Relaxed structures from a DFT study of P on Sb's site at the Ga core of the 30° Shockley partial in GaSb (F-43m)

They can include metastable forms and reference structures, such as a clean host or a free molecule. Learned potentials proposed many of the starting structures, and made any amorphous part.

The defect in the perfect supercell (Ga288PSb287, charge +2), relaxed in r2SCAN:
576
Lattice="22.5373 -21.2484 0 22.5373 21.2484 0 0 0 17.3492" pbc="T T T"
Sb 22.539 -18.593 0
Ga 25.042 -17.707 0.001
Sb 17.532 -15.052 0.001
Sb 25.047 -15.049 -0.001
Ga 20.035 -14.168 0.002
Ga 27.55 -14.164 0
Sb 12.523 -11.509 0.001
Sb 20.037 -11.509 0.001
Sb 27.551 -11.507 -0.002
Ga 15.027 -10.625 0.002
Ga 22.54 -10.626 0.002
Sb 15.028 -7.966 0.001
Sb 22.545 -7.967 0.002
Ga 10.016 -7.083 0.002
Ga 17.532 -7.082 0.002
Ga 25.05 -7.085 0.002
Sb 10.017 -4.425 0.001
Sb 17.531 -4.424 0.001
Sb 25.047 -4.427 0
Sb 40.057 -4.431 0
Ga 5.006 -3.541 0.001
Ga 12.52 -3.54 0.002
Ga 20.035 -3.542 0.002
Sb 5.009 -0.882 0
Sb 12.521 -0.881 0
Sb 20.035 -0.884 0.001
Sb 27.55 -0.887 0
Sb 35.059 -0.889 -0.001
Sb 42.567 -0.889 0
Ga 7.512 0.004 0
Ga 15.023 0.005 0.002
Ga 22.539 -0.002 0.002
Ga 30.055 -0.008 0.003
Ga 37.561 -0.007 0.001
Sb 7.515 2.663 -0.001
Sb 15.023 2.665 0
Sb 22.539 2.657 0.001
Sb 30.054 2.651 0.002
Sb 37.564 2.652 0
Ga 10.017 3.55 -0.001
Ga 17.528 3.543 0.001
Ga 25.043 3.538 0.002
Ga 32.556 3.538 0.003
Ga 40.066 3.537 0.001
Sb 10.018 6.21 -0.001
Sb 17.528 6.201 0
Sb 25.043 6.197 0.001
Sb 32.556 6.197 0.001
Ga 20.032 7.082 0.002
Ga 27.547 7.078 0.002
Ga 35.06 7.081 0.003
Sb 20.031 9.74 0
Sb 27.546 9.737 0.001
Ga 15.017 10.629 0.002
Ga 22.534 10.622 0.001
Ga 30.05 10.622 0.002
Sb 22.53 13.28 0
Sb 30.049 13.281 0.001
Ga 25.036 14.163 0.001
Sb 25.04 16.822 0
Ga 20.026 17.702 0
Ga 22.534 21.245 0.001
Sb 33.806 -7.967 2.11
Ga 28.844 -7.086 2.146
Ga 31.32 -3.583 2.147
Ga 21.287 -17.708 2.17
Sb 21.29 -15.049 2.169
Sb 28.8 -15.048 2.168
Ga 16.279 -14.168 2.171
Ga 23.794 -14.165 2.169
Sb 16.28 -11.509 2.17
Sb 23.797 -11.507 2.168
Sb 31.306 -11.504 2.165
Ga 11.269 -10.626 2.171
Ga 18.784 -10.625 2.171
Ga 26.301 -10.624 2.168
Sb 11.27 -7.967 2.17
Sb 18.786 -7.966 2.17
Sb 26.329 -7.967 2.155
Ga 13.775 -7.083 2.172
Ga 21.291 -7.084 2.171
Ga 36.306 -7.091 2.165
Sb 6.259 -4.425 2.169
Sb 13.774 -4.424 2.17
Sb 21.289 -4.426 2.169
Sb 28.807 -4.431 2.162
Sb 36.309 -4.431 2.166
Ga 8.763 -3.54 2.17
Ga 16.277 -3.54 2.171
Ga 23.794 -3.544 2.17
Ga 38.809 -3.545 2.17
Sb 1.25 -0.886 2.168
Sb 8.764 -0.881 2.168
Sb 16.277 -0.88 2.169
Sb 23.792 -0.885 2.17
Sb 31.314 -0.915 2.157
Sb 38.815 -0.887 2.169
Ga 3.754 -0.001 2.169
Ga 11.268 0.005 2.169
Ga 18.781 0 2.171
Ga 26.297 -0.004 2.17
Ga 33.808 -0.007 2.169
Ga 41.318 -0.003 2.17
Sb 3.757 2.657 2.169
Sb 11.268 2.664 2.167
Sb 18.781 2.658 2.169
Sb 26.296 2.655 2.17
Sb 33.808 2.651 2.169
Sb 41.321 2.656 2.169
Ga 6.26 3.542 2.169
Ga 21.285 3.54 2.171
Ga 28.801 3.535 2.172
Ga 36.311 3.536 2.17
Ga 13.766 3.563 2.162
Sb 13.762 6.226 2.152
Sb 21.285 6.198 2.169
Sb 28.8 6.194 2.17
Sb 36.313 6.195 2.17
Ga 8.765 7.088 2.17
Ga 16.272 7.086 2.167
Ga 23.789 7.08 2.171
Ga 31.303 7.08 2.171
Sb 16.273 9.743 2.166
Sb 23.788 9.739 2.169
Sb 31.303 9.739 2.17
Ga 11.274 10.63 2.165
Ga 18.775 10.625 2.167
Ga 26.293 10.62 2.171
Sb 18.751 13.282 2.153
Sb 26.29 13.28 2.169
Ga 21.262 14.162 2.162
Ga 28.795 14.165 2.17
Sb 21.279 16.82 2.167
Ga 23.784 17.703 2.169
Sb 22.539 -18.592 4.338
Ga 25.042 -17.708 4.338
Sb 17.533 -15.05 4.338
Sb 25.044 -15.05 4.338
Ga 20.037 -14.166 4.339
Ga 27.547 -14.167 4.338
Sb 12.523 -11.51 4.338
Sb 20.039 -11.507 4.338
Sb 27.55 -11.509 4.337
Ga 15.027 -10.625 4.34
Ga 22.544 -10.625 4.338
Ga 30.054 -10.627 4.336
Sb 15.03 -7.966 4.339
Sb 22.556 -7.967 4.333
Sb 30.06 -7.97 4.333
Ga 10.014 -7.083 4.34
Ga 17.535 -7.082 4.341
Ga 25.065 -7.087 4.328
Ga 32.562 -7.089 4.309
Sb 10.016 -4.424 4.338
Sb 17.531 -4.423 4.339
Sb 25.05 -4.428 4.335
Sb 32.561 -4.433 4.334
Sb 40.065 -4.427 4.337
Ga 5.005 -3.543 4.338
Ga 12.52 -3.539 4.339
Ga 20.036 -3.542 4.34
Ga 27.555 -3.548 4.335
Ga 35.062 -3.545 4.337
Sb 5.007 -0.884 4.337
Sb 12.52 -0.88 4.337
Sb 20.035 -0.884 4.339
Sb 27.552 -0.89 4.335
Sb 35.062 -0.887 4.337
Sb 42.571 -0.885 4.338
Ga -0.001 -0.002 4.339
Ga 7.51 0 4.338
Ga 15.021 0.009 4.336
Ga 22.54 -0.003 4.34
Ga 30.061 -0.021 4.33
Ga 37.564 -0.002 4.339
Sb 30.057 2.642 4.334
Sb 7.512 2.658 4.337
Sb 15.02 2.67 4.332
Sb 22.539 2.656 4.339
Sb 37.565 2.656 4.338
Ga 10.015 3.543 4.338
Ga 17.526 3.543 4.338
Ga 25.043 3.538 4.34
Ga 32.557 3.536 4.339
Ga 40.068 3.54 4.339
Sb 10.016 6.201 4.336
Sb 17.525 6.201 4.335
Sb 25.042 6.197 4.339
Sb 32.557 6.195 4.338
Ga 12.518 7.088 4.336
Ga 20.029 7.083 4.337
Ga 27.547 7.076 4.341
Ga 35.06 7.08 4.339
Sb 12.519 9.745 4.335
Sb 20.029 9.742 4.335
Sb 27.546 9.736 4.339
Ga 15.023 10.624 4.338
Ga 22.533 10.623 4.338
Ga 30.049 10.622 4.34
Sb 15.02 13.281 4.335
Sb 22.524 13.281 4.331
Sb 30.047 13.281 4.339
Ga 17.522 14.163 4.337
Ga 25.03 14.163 4.335
Sb 25.038 16.821 4.337
Ga 20.03 17.705 4.339
Ga 21.287 -17.708 6.508
Sb 21.289 -15.05 6.507
Sb 28.799 -15.05 6.506
Ga 16.28 -14.167 6.508
Ga 23.792 -14.167 6.507
Sb 16.282 -11.508 6.507
Sb 23.795 -11.508 6.507
Sb 31.304 -11.508 6.506
Ga 11.269 -10.626 6.508
Ga 18.786 -10.624 6.508
Ga 26.299 -10.626 6.507
Sb 11.269 -7.967 6.507
Sb 18.795 -7.965 6.507
Sb 26.305 -7.969 6.506
Sb 33.804 -7.965 6.506
Ga 13.774 -7.083 6.508
Ga 21.304 -7.085 6.508
Ga 28.808 -7.085 6.505
Ga 36.307 -7.085 6.506
Sb 6.257 -4.426 6.506
Sb 13.773 -4.423 6.507
Sb 21.292 -4.426 6.506
Sb 28.804 -4.429 6.506
Sb 36.312 -4.427 6.507
Ga 31.308 -3.551 6.506
Ga 8.761 -3.542 6.507
Ga 16.276 -3.535 6.508
Ga 23.797 -3.547 6.507
Ga 38.814 -3.544 6.507
Sb 1.252 -0.885 6.507
Sb 8.763 -0.883 6.506
Sb 16.274 -0.875 6.506
Sb 23.796 -0.887 6.506
Sb 31.309 -0.893 6.506
Sb 38.816 -0.886 6.507
Ga 3.755 -0.001 6.507
Ga 11.266 0.002 6.507
Ga 18.78 0.001 6.507
Ga 26.3 -0.007 6.507
Ga 33.81 -0.005 6.508
Ga 41.319 -0.002 6.508
Sb 3.757 2.657 6.506
Sb 11.267 2.66 6.506
Sb 18.779 2.66 6.506
Sb 26.298 2.652 6.507
Sb 33.81 2.653 6.507
Sb 41.321 2.656 6.507
Ga 6.26 3.541 6.507
Ga 13.77 3.546 6.507
Ga 21.283 3.541 6.508
Ga 28.806 3.524 6.508
Ga 36.312 3.539 6.508
Sb 13.77 6.203 6.505
Sb 21.282 6.2 6.506
Sb 28.802 6.187 6.507
Sb 36.314 6.197 6.507
Ga 8.765 7.083 6.507
Ga 16.274 7.083 6.507
Ga 23.787 7.081 6.508
Ga 31.303 7.078 6.508
Sb 16.276 9.74 6.505
Sb 23.786 9.74 6.506
Sb 31.303 9.738 6.507
Ga 11.268 10.627 6.505
Ga 18.778 10.623 6.507
Ga 26.291 10.621 6.507
Sb 18.776 13.281 6.506
Sb 26.283 13.28 6.506
Ga 21.279 14.163 6.507
Ga 28.789 14.164 6.507
Sb 21.283 16.822 6.507
Ga 23.786 17.705 6.507
Sb 22.539 -18.592 8.676
Ga 25.042 -17.708 8.676
Sb 17.533 -15.05 8.676
Sb 25.044 -15.05 8.675
Ga 20.037 -14.166 8.677
Ga 27.547 -14.167 8.676
Sb 12.523 -11.51 8.675
Sb 20.039 -11.507 8.676
Sb 27.551 -11.509 8.676
Ga 15.027 -10.625 8.677
Ga 22.543 -10.625 8.677
Ga 30.055 -10.629 8.679
Sb 15.03 -7.966 8.674
Sb 22.557 -7.967 8.68
Sb 30.059 -7.971 8.676
Ga 10.014 -7.083 8.676
Ga 17.534 -7.082 8.674
Ga 25.066 -7.087 8.686
Ga 32.558 -7.087 8.702
Sb 10.016 -4.424 8.675
Sb 17.531 -4.422 8.674
Sb 25.05 -4.428 8.677
Sb 32.562 -4.432 8.677
Sb 40.064 -4.427 8.676
Ga 5.004 -3.543 8.677
Ga 12.52 -3.54 8.677
Ga 20.036 -3.542 8.675
Ga 27.554 -3.547 8.678
Ga 35.064 -3.546 8.68
Sb 5.007 -0.885 8.676
Sb 12.52 -0.881 8.676
Sb 20.035 -0.883 8.674
Sb 27.552 -0.89 8.677
Sb 35.062 -0.888 8.676
Sb 42.571 -0.885 8.676
Ga -0.001 -0.002 8.677
Ga 7.51 0 8.676
Ga 15.021 0.009 8.679
Ga 22.539 -0.003 8.675
Ga 30.061 -0.022 8.686
Ga 37.564 -0.002 8.677
Sb 30.057 2.641 8.68
Sb 7.512 2.658 8.675
Sb 15.019 2.67 8.681
Sb 22.538 2.656 8.674
Sb 37.565 2.656 8.676
Ga 10.015 3.543 8.676
Ga 17.526 3.543 8.677
Ga 25.043 3.537 8.676
Ga 32.557 3.536 8.678
Ga 40.068 3.54 8.677
Sb 10.016 6.201 8.675
Sb 17.525 6.201 8.677
Sb 25.042 6.197 8.674
Sb 32.556 6.195 8.676
Ga 12.519 7.087 8.676
Ga 20.029 7.083 8.678
Ga 27.547 7.077 8.675
Ga 35.06 7.079 8.677
Sb 12.52 9.743 8.672
Sb 20.029 9.742 8.677
Sb 27.546 9.736 8.674
Ga 15.023 10.624 8.674
Ga 22.533 10.623 8.677
Ga 30.049 10.622 8.676
Sb 15.021 13.281 8.673
Sb 22.523 13.281 8.681
Sb 30.047 13.281 8.674
Ga 17.523 14.163 8.677
Ga 25.03 14.162 8.679
Sb 25.038 16.821 8.676
Ga 20.03 17.705 8.677
Ga 21.287 -17.708 10.846
Sb 21.29 -15.05 10.845
Sb 28.8 -15.048 10.844
Ga 16.279 -14.168 10.846
Ga 23.794 -14.166 10.846
Sb 16.28 -11.509 10.844
Sb 23.796 -11.507 10.845
Sb 31.307 -11.504 10.849
Ga 11.269 -10.626 10.845
Ga 18.784 -10.625 10.845
Ga 26.3 -10.624 10.846
Sb 11.27 -7.967 10.843
Sb 18.786 -7.966 10.843
Ga 13.774 -7.083 10.844
Ga 21.291 -7.084 10.844
Ga 36.307 -7.092 10.844
Sb 6.259 -4.425 10.844
Sb 13.774 -4.424 10.843
Sb 21.29 -4.426 10.844
Sb 28.806 -4.43 10.849
Sb 36.308 -4.432 10.849
Ga 8.763 -3.54 10.845
Ga 16.277 -3.54 10.844
Ga 23.794 -3.544 10.845
Ga 38.808 -3.545 10.844
Sb 1.25 -0.886 10.845
Sb 8.764 -0.881 10.844
Sb 16.276 -0.88 10.844
Sb 23.792 -0.885 10.844
Sb 38.815 -0.887 10.845
Ga 3.754 -0.001 10.845
Ga 11.268 0.004 10.846
Ga 18.781 0 10.844
Ga 26.297 -0.004 10.845
Ga 33.808 -0.007 10.847
Ga 41.318 -0.003 10.845
Sb 3.757 2.657 10.844
Sb 11.268 2.664 10.845
Sb 18.781 2.659 10.844
Sb 26.296 2.654 10.844
Sb 33.808 2.652 10.845
Sb 41.321 2.656 10.845
Ga 6.26 3.542 10.845
Ga 21.285 3.54 10.845
Ga 28.801 3.535 10.844
Ga 36.312 3.536 10.847
Sb 21.285 6.198 10.843
Sb 28.8 6.194 10.843
Sb 36.313 6.195 10.845
Ga 8.764 7.088 10.844
Ga 16.272 7.086 10.847
Ga 23.789 7.08 10.844
Ga 31.303 7.08 10.845
Sb 16.273 9.742 10.844
Sb 23.788 9.739 10.844
Sb 31.303 9.739 10.844
Ga 11.275 10.629 10.844
Ga 18.775 10.625 10.847
Ga 26.292 10.62 10.844
Sb 26.29 13.28 10.844
Ga 28.794 14.164 10.845
Sb 21.279 16.82 10.846
Ga 23.784 17.703 10.846
Sb 26.329 -7.967 10.857
Sb 33.807 -7.968 10.897
Ga 28.844 -7.085 10.865
Ga 31.319 -3.585 10.865
Sb 31.314 -0.916 10.857
Ga 13.766 3.562 10.852
Sb 13.762 6.226 10.859
Sb 18.751 13.282 10.86
Ga 21.262 14.162 10.853
Sb 22.538 -18.593 13.014
Ga 25.042 -17.708 13.014
Sb 17.532 -15.052 13.014
Sb 25.046 -15.05 13.014
Ga 20.035 -14.168 13.014
Ga 27.549 -14.164 13.015
Sb 12.523 -11.509 13.013
Sb 20.037 -11.509 13.013
Sb 27.55 -11.508 13.013
Ga 15.027 -10.625 13.014
Ga 22.54 -10.626 13.013
Ga 30.05 -10.621 13.019
Sb 15.028 -7.966 13.012
Sb 22.545 -7.967 13.012
Sb 30.108 -7.969 13.044
Ga 10.016 -7.083 13.013
Ga 17.532 -7.083 13.013
Ga 25.05 -7.085 13.013
Sb 32.575 -4.48 13.044
Sb 10.017 -4.425 13.012
Sb 17.53 -4.424 13.012
Sb 25.047 -4.427 13.013
Sb 40.057 -4.431 13.013
Ga 5.006 -3.541 13.014
Ga 12.52 -3.54 13.013
Ga 20.035 -3.542 13.013
Ga 27.551 -3.546 13.018
Ga 35.054 -3.544 13.019
Sb 5.009 -0.882 13.013
Sb 12.521 -0.882 13.012
Sb 20.035 -0.884 13.012
Sb 27.55 -0.888 13.013
Sb 35.06 -0.888 13.014
Sb 42.567 -0.889 13.014
Ga 7.512 0.004 13.014
Ga 15.023 0.005 13.013
Ga 22.539 -0.002 13.013
Ga 30.054 -0.008 13.013
Ga 37.562 -0.007 13.015
Sb 7.514 2.663 13.013
Sb 15.023 2.665 13.013
Sb 22.539 2.657 13.012
Sb 30.054 2.651 13.012
Sb 37.564 2.652 13.014
Ga 10.017 3.549 13.015
Ga 17.528 3.543 13.014
Ga 25.043 3.538 13.013
Ga 32.556 3.538 13.014
Ga 40.067 3.537 13.015
Sb 10.018 6.209 13.012
Sb 17.528 6.201 13.012
Sb 25.043 6.197 13.012
Sb 32.556 6.196 13.013
Ga 12.507 7.124 13.034
Ga 20.032 7.082 13.013
Ga 27.547 7.078 13.014
Ga 35.06 7.08 13.014
Sb 20.03 9.74 13.012
Sb 27.546 9.737 13.012
Sb 12.503 9.795 13.041
Ga 15.019 10.627 13.01
Ga 22.534 10.622 13.014
Ga 30.05 10.622 13.014
Sb 14.966 13.279 13.041
Sb 22.53 13.28 13.013
Sb 30.049 13.281 13.012
Ga 17.484 14.162 13.036
Ga 25.036 14.163 13.013
Sb 25.04 16.822 13.013
Ga 20.025 17.701 13.016
Ga 22.534 21.245 13.015
Ga 32.658 -7.156 13.185
Ga 21.28 -17.715 15.182
Sb 21.285 -15.055 15.182
Sb 28.82 -15.024 15.181
Ga 16.279 -14.167 15.183
Ga 23.789 -14.169 15.182
Sb 16.28 -11.509 15.182
Sb 23.792 -11.511 15.181
Sb 31.339 -11.453 15.18
Ga 11.269 -10.626 15.183
Ga 18.784 -10.625 15.183
Ga 26.295 -10.626 15.181
Ga 33.805 -10.403 15.177
Sb 11.27 -7.967 15.181
Sb 18.787 -7.966 15.181
Sb 26.299 -7.969 15.181
P 33.805 -7.966 15.177
Ga 36.1 -7.156 15.177
Ga 13.774 -7.083 15.182
Ga 21.292 -7.084 15.182
Ga 28.803 -7.092 15.18
Sb 36.271 -4.479 15.181
Sb 6.26 -4.425 15.181
Sb 13.774 -4.424 15.181
Sb 21.288 -4.425 15.181
Sb 28.808 -4.432 15.181
Ga 38.784 -3.582 15.182
Ga 8.763 -3.541 15.182
Ga 16.277 -3.539 15.182
Ga 23.792 -3.544 15.182
Ga 31.312 -3.545 15.181
Sb 1.255 -0.882 15.181
Sb 8.765 -0.882 15.181
Sb 16.276 -0.88 15.181
Sb 23.792 -0.885 15.181
Sb 31.306 -0.889 15.181
Sb 38.798 -0.914 15.182
Ga 3.759 0.007 15.182
Ga 11.268 0.003 15.182
Ga 18.781 0 15.182
Ga 26.296 -0.003 15.182
Ga 33.807 -0.003 15.182
Ga 41.303 -0.019 15.183
Sb 41.314 2.644 15.182
Sb 3.766 2.667 15.181
Sb 11.269 2.662 15.181
Sb 18.781 2.658 15.181
Sb 26.296 2.655 15.181
Sb 33.809 2.655 15.182
Ga 21.285 3.54 15.182
Ga 28.801 3.535 15.183
Ga 36.312 3.539 15.183
Ga 6.27 3.561 15.182
Ga 13.77 3.55 15.182
Sb 13.771 6.21 15.181
Sb 21.285 6.198 15.181
Sb 28.8 6.194 15.181
Sb 36.313 6.197 15.182
Ga 8.791 7.125 15.181
Ga 16.276 7.087 15.182
Ga 23.789 7.08 15.182
Ga 31.303 7.08 15.183
Sb 16.271 9.744 15.18
Sb 23.789 9.739 15.181
Sb 31.303 9.739 15.181
Ga 18.775 10.621 15.182
Ga 26.293 10.621 15.182
Sb 18.77 13.279 15.182
Sb 26.29 13.28 15.181
Ga 21.276 14.164 15.182
Ga 28.795 14.164 15.182
Sb 21.283 16.822 15.181
Ga 23.788 17.707 15.182
Ga 32.657 -7.155 17.17
Ga 30.052 -10.622 17.345
Sb 30.108 -7.97 17.315
Sb 32.576 -4.478 17.316
Ga 27.551 -3.546 17.346
Ga 35.056 -3.545 17.346
Ga 12.507 7.127 17.328
Sb 12.501 9.798 17.315
Sb 14.964 13.281 17.315
Ga 17.482 14.162 17.329
